{"formula": "GaN", "case": "Ga vacancy (V_Ga), charge 0, spin 3/2, about C3v symmetry, nucleus: Ga with 4 N at 1.95 to 1.96 Å, 3.56 Å from the atom with the most spin, mean of 3 alike", "xc": "r2SCAN on HSE06 geometries", "remark": "the isotropic part lacks core polarization; in a test radical the isotropic part was over 25% off the all-electron value", "isotropic ⁶⁹Ga hyperfine coupling a [MHz]": -3.25, "axial ⁶⁹Ga hyperfine coupling b (A∥ = a + 2b) [MHz]": 0.19}